formula; case; functional; energy of mixing from HfTaSe4 and ZrTaSe4 as such sheets [meV/atom]
HfZrTa2Se8; sheet; DFT-PBE; 0.018